Computed values

Calculations on Zn2AlIn2MnS8 (C2/m) with DFT-r2SCAN yield an enthalpy of formation of -0.92 eV/atom.
Calculations on CoPt₃Ni₄ (P4/mmm, #123) with DFT-PBEsol yield an enthalpy of formation of -0.04 eV/atom.